Task: estimate the LAK on r2SCAN geometries result for an O atom (bonded to 2 In and 1 Ga; 2.76 Å from the defect) at an O vacancy holding one H (charge -1; as H on metal; the missing O was bonded to 2 In and 1 Ga; nearest metals Ga at 1.7 Å, In at 1.9 Å, Ga at 3.3 Å, Zn at 3.6 Å and In at 3.7 Å) in amorphous InGaZnO4 of low density (4.75 g/cm³) (remark: such values missed their lab check; a learned potential made the glass; it may ionize in a larger cell; metals trap two of the electrons, and in HSE06 such forms are almost never as stable as charge +1).
Answer: nuclear quadrupole coupling constant C_Q of ¹⁷O 4.78 MHz

Task: estimate the LAK on r2SCAN geometries result for an O atom (neighbours Ga at 1.90 Å (which has 4 O), Ga at 1.91 Å (4 O), Ga at 1.96 Å (5 O); 2.48 Å from the defect) at an O vacancy (charge +2; the missing O was bonded to 3 Ga; nearest metals Ga at 2.3 Å, Ga at 2.4 Å, Ga at 2.7 Å, Ga at 3.0 Å and Ga at 3.3 Å) in amorphous-phase Ga2O3 (remark: such values missed their lab check; a learned potential made the glass).
Answer: nuclear quadrupole coupling constant C_Q of ¹⁷O 7.37 MHz and asymmetry parameter η of the electric field gradient tensor 0.18

Task: estimate the DFT-r2SCAN result for an O atom (bonded to 4 In; 2.90 Å from the defect) at an O vacancy holding two H (charge +2; as one H on metal and a hydroxyl; the missing O was bonded to 2 In, 1 Ga and 1 Zn; nearest metals Ga at 1.9 Å, Zn at 2.4 Å, In at 2.7 Å, In at 3.0 Å and In at 3.7 Å) in amorphous InGaZnO_x (In/Ga/Zn molar ratio 3/2/1) (remark: such values missed their lab check; a learned potential made the glass; the sign means little, as η is near 1).
Answer: nuclear quadrupole coupling constant C_Q of ¹⁷O 2.58 MHz and asymmetry parameter η of the electric field gradient tensor 0.94

Q: What does DFT-r2SCAN give for an O atom (bonded to 2 In and 2 Zn; 3.50 Å from the defect) at an O vacancy (charge +2; the missing O was bonded to 1 In and 3 Zn; nearest metals Zn at 2.1 Å, In at 2.2 Å, Zn at 2.3 Å, Zn at 2.4 Å and In at 3.4 Å) in amorphous In-Zn mixed oxide with a molar In-to-Zn ratio of 1:3 (remark: such values missed their lab check; a learned potential made the glass; includes a lasting rearrangement of the glass)?
A: The nuclear quadrupole coupling constant C_Q of ¹⁷O is -2.35 MHz and the asymmetry parameter η of the electric field gradient tensor is 0.83.

Q: What does DFT-r2SCAN give for an O atom (bonded to 3 In and 1 Zn; 3.00 Å from the defect) at an O vacancy (charge 0; the missing O was bonded to 1 In, 1 Ga and 1 Zn; nearest metals Ga at 1.5 Å, In at 1.7 Å, Zn at 2.3 Å, In at 3.2 Å and Zn at 3.4 Å) in amorphous InGaZnO_x (In/Ga/Zn molar ratio 4/2/3) (remark: such values missed their lab check; a learned potential made the glass)?
A: The nuclear quadrupole coupling constant C_Q of ¹⁷O is 1.05 MHz and the asymmetry parameter η of the electric field gradient tensor is 0.48.

Q: What does HSE06 on r2SCAN geometries give for an O atom (bonded to 2 In and 1 Ga; 3.45 Å from the defect) at an O vacancy holding one H (charge +1; as H on metal; the missing O was bonded to 3 In and 1 Ga; nearest metals In at 2.1 Å, Ga at 2.1 Å, In at 2.4 Å, In at 2.6 Å and In at 3.3 Å) in amorphous In-Ga mixed oxide with a molar In-to-Ga ratio of 2:1 (remark: such values missed their lab check; a learned potential made the glass)?
A: The nuclear quadrupole coupling constant C_Q of ¹⁷O is 4.85 MHz.

Task: estimate the HSE06 on r2SCAN geometries result for an O atom (bonded to 2 Ga and 1 Zn; 3.52 Å from the defect) at an O vacancy (charge +2; the missing O was bonded to 1 In, 1 Ga and 1 Zn; nearest metals In at 2.2 Å, Ga at 2.5 Å, Zn at 2.7 Å, Zn at 3.0 Å and Ga at 3.8 Å) in amorphous In-Ga-Zn oxide (In:Ga:Zn = 1:3:2) (remark: such values missed their lab check; a learned potential made the glass; includes a lasting rearrangement of the glass).
Answer: nuclear quadrupole coupling constant C_Q of ¹⁷O 5.84 MHz

Q: What does HSE06 on r2SCAN geometries give for an O atom (bonded to 4 In at 2.12 to 2.31 Å) in amorphous InGaZnO_x (In/Ga/Zn molar ratio 4/1/1) (defect-free, quenched sample 1) (remark: such values missed their lab check; a learned potential made the glass)?
A: The nuclear quadrupole coupling constant C_Q of ¹⁷O is 2.83 MHz.

Task: estimate the LAK on r2SCAN geometries result for an O atom (bonded to 2 In and 2 Zn; 3.22 Å from the defect) at an O vacancy holding one H (charge -1; as H on metal; the missing O was bonded to 1 Ga and 2 Zn; nearest metals In at 1.6 Å, In at 1.8 Å, Zn at 1.9 Å, Zn at 3.5 Å and In at 3.6 Å) in amorphous InGaZnO_x (In/Ga/Zn molar ratio 5/1/3) (remark: such values missed their lab check; a learned potential made the glass; it may ionize in a larger cell; metals trap two of the electrons, and in HSE06 such forms are almost never as stable as charge +1).
Answer: nuclear quadrupole coupling constant C_Q of ¹⁷O 2.83 MHz

Task: estimate the DFT-r2SCAN result for an O atom (bonded to 2 Ga and 1 Zn; 2.65 Å from the defect) at interstitial H (charge -1; as H on metal; nearest metals Zn at 1.7 Å, Ga at 1.7 Å, Ga at 3.1 Å, Ga at 3.4 Å and Zn at 3.5 Å) in amorphous InGaZnO_x (In/Ga/Zn molar ratio 2/2/1) (remark: such values missed their lab check; a learned potential made the glass; usually not the lowest form at this charge).
Answer: nuclear quadrupole coupling constant C_Q of ¹⁷O 5.23 MHz and asymmetry parameter η of the electric field gradient tensor 0.63

Q: What does LAK on r2SCAN geometries give for an O atom (bonded to 1 In and 2 Ga at 1.84 to 2.14 Å) in amorphous In-Ga-Zn oxide (In:Ga:Zn = 1:2:1) (defect-free, quenched sample 3) (remark: such values missed their lab check; a learned potential made the glass)?
A: The nuclear quadrupole coupling constant C_Q of ¹⁷O is 4.33 MHz.

Q: What does r2SCAN with semicore states give for an O atom (bonded to 1 In and 3 Zn at 1.97 to 2.17 Å) in amorphous In-Zn mixed oxide with a molar In-to-Zn ratio of 1:5 (defect-free, quenched sample 2) (remark: such values missed their lab check; a learned potential made the glass; the sign means little, as η is near 1)?
A: The nuclear quadrupole coupling constant C_Q of ¹⁷O is -3.63 MHz.